{"compound": "Ni3CuSn3", "space_group": "Cm, #8", "system": "(010)-oriented surface, film thickness 4.0 Å", "method": "r²SCAN+rVV10", "work function Φ [eV]": 4.70}
{"compound": "MgRhZn", "system": "(001) film, about 14 Å thick (on the ordered crystal's own axes), with Cd for the outermost Mg", "method": "rev-vdW-DF2", "work function Φ [eV]": 4.46}
{"compound": "MgScCu2Ga2", "space_group": "P-3m1, #164", "system": "(11-20)-oriented surface, film thickness 8.5 Å", "method": "vdW-DF3-opt1", "work function Φ [eV]": 4.30}
{"compound": "RhAl3", "space_group": "P63/mmc, #194", "system": "(11-20)-oriented surface, film thickness 10.6 Å", "method": "GGA-PBEsol", "work function Φ [eV]": 4.58}
{"compound": "Fe2RhAu", "space_group": "I4/mmm, #139", "system": "(100)-oriented surface, film thickness 3.8 Å", "method": "r²SCAN", "remark": "doubtful: this method may have relaxed the cell to another structure than the given one", "work function Φ [eV]": 4.49}
{"compound": "W5Mo4", "space_group": "I4/mmm, #139", "system": "(100)-oriented surface, film thickness 14.1 Å", "method": "r²SCAN", "work function Φ [eV]": 4.02}
{"compound": "ScRh2Si2", "space_group": "I4/mmm, #139", "system": "(100)-oriented surface, film thickness 5.9 Å", "method": "BLYP", "work function Φ [eV]": 4.13}
{"compound": "ZrTi2V2N5", "space_group": "I4/mmm, #139", "system": "(110)-oriented surface, film thickness 8.5 Å", "method": "GGA-PBEsol", "work function Φ [eV]": 2.94}
{"compound": "Ca2Pd2Bi", "space_group": "C2/c, #15", "system": "(100)-oriented surface, film thickness 4.9 Å", "method": "HSE", "remark": "doubtful: this k-mesh is coarse for a metal", "work function Φ [eV]": 2.66}
{"compound": "Ca3PtAl3Sn2", "space_group": "P-62m, #189", "system": "(10-10)-oriented surface, film thickness 12.5 Å", "method": "vdW-DF3-opt1", "work function Φ [eV]": 3.45}
{"compound": "Hf6PdGa2", "space_group": "P-62m, #189", "system": "(10-10)-oriented surface, film thickness 20.2 Å", "method": "r²SCAN", "work function Φ [eV]": 4.11}
{"compound": "Ta2RuCoSi2", "space_group": "R-3m, #166", "system": "(11-20)-oriented surface, film thickness 3.9 Å", "method": "GGA-PBEsol", "work function Φ [eV]": 4.11}
{"compound": "CaZnAl", "space_group": "Imm2", "system": "(100) surface, 4.5 Å film", "method": "EV93", "work function Φ [eV]": 3.02}
{"compound": "Ca3In3Sn2", "space_group": "Cmcm, #63", "system": "(110)-oriented surface, film thickness 8.7 Å", "method": "GGA-PBEsol", "work function Φ [eV]": 3.91}
{"compound": "Ti3MoC4", "space_group": "R-3m, #166", "system": "(11-20)-oriented surface, film thickness 6.1 Å", "method": "GGA-PBEsol", "work function Φ [eV]": 3.88}
{"compound": "Y6SbTe3S2", "space_group": "C2/m, #12", "system": "(010)-oriented surface, film thickness 6.2 Å", "method": "HSE", "work function Φ [eV]": 2.58}
{"compound": "Pt4Ni4Ga", "space_group": "I4/mmm", "system": "(100) surface, 7.8 Å film", "method": "GAM", "work function Φ [eV]": 4.62}
{"compound": "ScTiN", "space_group": "Pnma, #62", "system": "(100)-oriented surface, film thickness 5.3 Å", "method": "MS-PBEl", "remark": "doubtful: the cells may differ in a second way, such as a distortion that only some of them made, so their differences needn't come from the stated change", "work function Φ [eV]": 3.13}
{"compound": "NiAgCu2", "space_group": "R-3m, #166", "system": "(11-20)-oriented surface, film thickness 3.9 Å", "method": "r²SCAN", "work function Φ [eV]": 4.37}
{"compound": "Hf2NiGe2", "space_group": "C2/m, #12", "system": "(010)-oriented surface, film thickness 3.9 Å", "method": "HSE", "work function Φ [eV]": 4.36}
{"compound": "LiRuO3", "space_group": "P21/m, #11", "system": "(001)-oriented surface, film thickness 7.1 Å", "method": "LDA", "work function Φ [eV]": 6.09}
{"compound": "ZrAgAl", "system": "slab model of the (001) surface, ~11 Å thick, indexed on the ordered crystal's axes, outermost Ag replaced by Cu", "method": "GGA-PBEsol", "work function Φ [eV]": 3.90}
{"compound": "ScCo2BSi", "space_group": "I4mm, #107", "system": "(100)-oriented surface, film thickness 7.2 Å", "method": "GGA-PBEsol", "work function Φ [eV]": 4.40}
{"compound": "Y3CoAl3Sn2", "space_group": "P-62m, #189", "system": "(10-10)-oriented surface, film thickness 12.4 Å", "method": "LDA", "work function Φ [eV]": 3.66}
{"compound": "CaScTaIr2", "system": "slab model of the (100) surface, approximately 9 Å thick", "method": "LDA", "work function Φ [eV]": 3.08}
{"compound": "TiPtAu", "space_group": "P4/nmm, #129", "system": "(110)-oriented surface, film thickness 9.5 Å", "method": "r²SCAN", "work function Φ [eV]": 4.74}
{"compound": "Zr4FeAg", "space_group": "P4/mcc, #124", "system": "(101)-oriented surface, film thickness 8.4 Å", "method": "AM05", "work function Φ [eV]": 3.00}
{"compound": "Ag4Cu3", "space_group": "C2/m, #12", "system": "(110)-oriented surface, film thickness 10.9 Å", "method": "TM", "work function Φ [eV]": 4.33}
{"compound": "LaYGa2", "space_group": "P4/mmm, #123", "system": "(110)-oriented surface, film thickness 20.5 Å", "method": "HSE", "work function Φ [eV]": 3.23}
{"compound": "Mn2Co3Ge", "space_group": "P-3m1, #164", "system": "(10-10)-oriented surface, film thickness 6.9 Å", "method": "r²SCAN", "work function Φ [eV]": 4.43}
{"compound": "TaNbCN", "space_group": "P3m1, #156", "system": "(11-20)-oriented surface, film thickness 4.5 Å", "method": "r²SCAN", "work function Φ [eV]": 4.13}
{"compound": "IrZn2Ge", "system": "slab model of the (0001) surface, ~8 Å thick, indexed on the ordered crystal's axes, outermost Zn replaced by Hg", "method": "TASK", "work function Φ [eV]": 5.21}